Compound, Symmetry, Case, Functional, Result
cubic YAuCuIn, "F-43m, no. 216", "(110) surface plane, 9.5 Å film", rMS-RPBEl, average DOS within approximately ±0.2 eV of the Fermi level 0.567 states/eV per atom
Eu2Rh2Al8SiGe3, I4mm, -, DFT (PBEsol), density ρ 5.590 g cm⁻³; mean nearest-neighbour distance 2.560 Å; lattice parameter a 5.899 Å; cell parameter along the c axis 16.59 Å; mean separation ⟨d⟩ between silicon and its 5 closest neighbors 2.543 Å; mean separation ⟨d⟩ between germanium and its 5 closest neighbors 2.577 Å
monoclinic Hf3TiS2Se6, "C2, no. 5", "ultrathin sheet, 2 layers", vdW-DF-C09, electron affinity (EA) 5.49 eV
monoclinic La6SbBi3As2, "C2, no. 5", -, PET-OMAD-S (machine-learned potential), ΔH_f -1.07 eV/atom